1. KBa3Bi2H (Imm2, No. 44): r²SCAN net moment 0.0 μB/atom
2. cubic BaF2 (Fm-3m, No. 225): r2SCAN+rVV10 net moment 0.0 μB/atom
3. OsPdAs4 (Pc): r2SCAN+rVV10 net moment 0.0 μB/atom
4. KNO2 (Imm2, No. 44): r²SCAN net moment 0.0 μB/atom